Simulation summary

* Mo1 Si4 W1 [P2, No. 3], biaxial ε$_∥$ = -0.8%, (001) plane: DFT (PBEsol) longest distance from Si to its first shell of neighbours 2.685 Å, strain normal to the (001) plane 0.420 %